DFT results

[r2SCAN meta-GGA] regular Si–Si bond near the Si(001)/SiO2 interface, 0.2 Å into the amorphous SiO2 from interface 2, total charge 0, reaction: Si-Si + H2 → Si-H + H-Si (remark: one path at one site in one model; a route with other bond changes is lower; only H's modes are counted; not checked against measurements): forward-barrier shift from zero-point motion with hydrogen = -0.001 eV, ZPE correction to the forward barrier (D) = -0.001 eV, zero-point shift of the backward barrier, protium = -0.111 eV, zero-point energy correction to the reverse barrier for deuterium = -0.078 eV, zero-point energy contribution to ΔE of reaction, with hydrogen = 0.110 eV, ΔZPE of reaction for D = 0.078 eV
[r2SCAN meta-GGA] vacant O site near the interface of amorphous Al2O3 on bixbyite-phase In2O3(001), 5.1 Å into the amorphous Al2O3 from interface 2, total charge +1, reaction: H in the O vacancy → the vacancy + H on a nearby anion (remark: one path at one site in one model; an end point may not be fully relaxed; the end is hardly a minimum; the products have a lower arrangement; only H's modes are counted, with one too many at the saddle; not checked against measurements): forward-barrier shift from zero-point motion with hydrogen = 0.046 eV, ZPE correction to the forward barrier (D) = 0.033 eV, zero-point shift of the backward barrier, protium = -0.031 eV, zero-point energy correction to the reverse barrier for deuterium = -0.022 eV, zero-point energy contribution to ΔE of reaction, with hydrogen = 0.077 eV, ΔZPE of reaction for D = 0.055 eV
[r2SCAN meta-GGA] near-interface Ga dangling bond with three N back-bonds at SiO2 on both polar faces of GaN, 0.7 Å into the GaN from interface 1, the Ga face, (0001), of GaN against SiO2, total charge 0, reaction: Ga• + H2 → Ga-H + H (remark: one path at one site in one model; the released atom ends up bonded, not free; the reactants have a lower arrangement; only H's modes are counted; not checked against measurements): forward-barrier shift from zero-point motion with hydrogen = -0.147 eV, ZPE correction to the forward barrier (D) = -0.104 eV, zero-point shift of the backward barrier, protium = -0.144 eV, zero-point energy correction to the reverse barrier for deuterium = -0.102 eV, zero-point energy contribution to ΔE of reaction, with hydrogen = -0.004 eV, ΔZPE of reaction for D = -0.002 eV
[r2SCAN meta-GGA] O vacancy near the interface of La-doped HfO2/SiO2 on Si(001), 0.2 Å into the amorphous HfO2 from interface 2, the first interface of SiO2 with HfO2, total charge 0, reaction: the O vacancy + H2 → 2 H on its cations (remark: one path at one site in one model; the bonds that change differ from those named; only H's modes are counted; not checked against measurements): forward-barrier shift from zero-point motion with hydrogen = -0.113 eV, ZPE correction to the forward barrier (D) = -0.080 eV, zero-point shift of the backward barrier, protium = -0.134 eV, zero-point energy correction to the reverse barrier for deuterium = -0.095 eV, zero-point energy contribution to ΔE of reaction, with hydrogen = 0.021 eV, ΔZPE of reaction for D = 0.015 eV